{"formula": "a-InGaZnO4 cooled at a rate of 3 × 10¹² K/s", "case": "96 O atoms, quenched, defect-free, sample ID 3", "xc": "r²SCAN", "remark": "such values missed their lab check; a learned potential made the glass", "mean absolute ¹⁷O NQCC (C_Q) over all O nuclei [MHz]": 3.66, "magnitude of the ¹⁷O quadrupole coupling constant C_Q averaged over the 44 atoms with 3 metal nearest neighbors [MHz]": 4.64, "magnitude of the ¹⁷O quadrupole coupling constant C_Q averaged over the 52 atoms with 4 metal nearest neighbors [MHz]": 2.83}